Experimentally, BeS (F-43m) has a band gap of 5.5 eV. According to HSE06, zinc blende beryllium sulfide (space group F-43m) has a calculated energy gap of 4.09 eV.
According to HSE06, Mo2B2O9 (space group P2_1/c) has a calculated energy gap of 3.35 eV.
At the r2SCAN level, Ti5V2N8 (space group I4/mmm) shows a magnetic moment of 0.00 Bohr magnetons per atom.
At the r²SCAN+rVV10 level, sulfur tetrafluoride (space group P-42_1m) (spin-paired calculation) shows an enthalpy of formation of -1.77 eV per atom.
At the r²SCAN+rVV10 level, Zn3AlAs3 (space group Cm) shows a density of 5.13 g/cc, an energy above the convex hull of competing phases of 54 meV per atom and a cohesive energy of 2.83 eV per atom.
At the r2SCAN level, RaSnF6 (space group F-43m) shows a bulk modulus K of 25 GPa.
At the r²SCAN+U+rVV10 level, CrWF7 (space group P42/mmc) shows an enthalpy of formation of -2.71 eV per atom.
According to r2SCAN, AgTiNbO5 (space group P2_1/c) has an energy above the convex hull of competing phases of 12 meV per atom and a cohesive energy of 6.07 eV per atom.
According to r²SCAN+U, ZnFe3(P2O7)2 (space group P21/c) (remark: not an altermagnet, but too close in energy to one to be ranked) has a transport spin polarization for the optimal current direction of 0.00 %, a maximum altermagnetic splitting ΔE_max of 0.00 eV and an avg. altermagnetic splitting ΔE_avg of 0.000 eV.
At the PBEsol level, Ni2Pd6Te (space group Cmmm) (remark: the magnetic order is undecided) shows a highest magnetic moment on any atom of 0.84 Bohr magnetons, a magnetization of 0.19 T, a magnitude of the spin polarization at the Fermi level of 68 % and an energy of the lowest non-ferromagnetic order relative to the ferromagnetic state of 0.0 meV per magnetic atom.
According to r2SCAN, LaIr2O6 (space group P-31m) has a bulk modulus K of 151 GPa.
According to r2SCAN, Al6B (space group P-3m1) has an enthalpy of formation of 0.06 eV per atom.